1. Ba8Pd3Cu in R-3m, In dopant on a Pd site (In_Pd), 1 in every 6 substituted: DFT-PBEsol electronic density of states near the Fermi level (within about 0.4 eV) 0.863 states/eV per atom
2. YRh4Ge2 in P42/mnm, (001) surface, 9.6 Å film: DFT (r2SCAN) surface energy per unit area 2.04 J/m^2
3. SrAg2Te2 in P-3m1, (11-20) surface, 13.9 Å film: vdW-DF-C09 VBM depth below vacuum 4.34 eV
4. MgZn2Se2Te in Cm, (010) slab, slab thickness = 6.2 Å: MS0 VBM depth below vacuum 5.81 eV
5. NiSeO3 (nickel selenite) in Pnma, neutral vacant O site (Va_O) (3-fold site), 40-atom host supercell: HSE12 (remark: not the ground state) calculated widest DOS gap near the Fermi level EF 3.009 eV, calculated occupied-unoccupied gap 3.009 eV, total magnetization of the cell 16 Bohr magnetons, highest spin magnetic moment among all atomic sites 1.798 Bohr magnetons
6. ScInAl2N4 in Pmm2: DFT (r2SCAN) lattice parameter a 3.021 Å, unit-cell edge length b 4.406 Å, unit-cell parameter c 6.122 Å
7. Mg2AgAlTe4 in I-42m, As dopant on a Te site (As_Te), 1 in every 20 substituted: DFT-PBEsol calculated widest DOS gap near the Fermi level EF 1.558 eV, calculated occupied-unoccupied gap 0.000 eV
8. Zr4C2SbS in P-6m2: r²SCAN+SOC electronic density of states near the Fermi level (within about 0.2 eV) 0.352 states/eV per atom
9. Cd2Hg2Zn4Se7S in Pm: DFT-PBEsol V/N 25.0 Å3/atom
10. CrFeSi in F-43m: DFT (r2SCAN) formation energy per atom 0.01 eV atom⁻¹
11. YScIn2N4 in P4mm, (110) slab, slab thickness = 4.7 Å: DFT-PBEsol calculated direct gap Eg,dir 0.643 eV
12. CaLaAl2Si2 in P-3m1, neutral vacant Ca site (Va_Ca), 24-atom host supercell: DFT (r2SCAN) average outward displacement of the defect's nearest neighbors -0.001 Å, max. displacement of host atoms 0.059 Å